DFT results

Calculations on a free pair of neutral nickel and copper atoms (interaction energy as a fraction of the bare internuclear repulsion, lowest state identified) with scalar-relativistic r2SCAN (remark: not checked against measurements) yield a screening function Φ(R = 0.6 Å) of 0.0335, a screening function Φ(R = 0.7 Å) of 0.0227, a screening function Φ(R = 0.8 Å) of 0.0156, a screening function Φ(R = 0.9 Å) of 0.0106, a screening function Φ(R = 1 Å) of 0.00700 and a screening function Φ(R = 1.1 Å) of 0.00459.